DFT results

Calculations on orthorhombic Fe2BrF5 in No. 44 with r2SCAN+U yield a calculated minimum direct band gap of 2.06 eV.

With DFT-HSE06, we obtain for triclinic GaCdCl4 in No. 2 a calculated minimum direct band gap of 3.87 eV.

Calculations on triclinic VSnCsSe4 in No. 2 with r2SCAN+rVV10 yield a calculated minimum direct band gap of 1.46 eV.

With DFT-HSE06, we obtain for RhLuO3 perovskite a calculated minimum direct band gap of 2.82 eV. As measured, it has a band gap of 2.2 eV.

With DFT-HSE06, we obtain for cubic BeMgRb2F6 in No. 225 a calculated minimum direct band gap of 9.76 eV.

With DFT-r2SCAN, we obtain for cubic V2Y2O7 in No. 227 a calculated minimum direct band gap of 0.35 eV.

Calculations on rhombohedral CuRbF6 in No. 166 with DFT-HSE06 yield a calculated minimum direct band gap of 2.66 eV.

With DFT-HSE06, we obtain for alpha-quartz beryllium fluoride a calculated minimum direct band gap of 11.05 eV.

With r2SCAN+D4, we obtain for trigonal Ge2As4Te3 in No. 164 a calculated minimum direct band gap of 0.17 eV.

Calculations on triclinic K2CS3·2H2O in No. 1 with DFT-HSE06 yield a calculated minimum direct band gap of 2.83 eV.

With DFT-HSE06, we obtain for triclinic TiCs2SiS5 in No. 2 a calculated minimum direct band gap of 2.25 eV.

With r2SCAN+rVV10, we obtain for monoclinic PtK2At6 in No. 14 a calculated minimum direct band gap of 0.68 eV.

With HSEsol, we obtain for orthorhombic SnRbSb in No. 44 a calculated minimum direct band gap of 0.62 eV and a crystallographic density Dx of 5.10 g cm⁻³.

Calculations on orthorhombic AlGaLi2O4 in No. 31 with DFT-HSE06 yield a calculated minimum direct band gap of 5.74 eV.

With DFT-HSE06, we obtain for NaTl2InF6 in Fm-3m a calculated minimum direct band gap of 5.43 eV.

Calculations on monoclinic AuCsSe3 in No. 15 with DFT-HSE06 yield a calculated minimum direct band gap of 2.05 eV.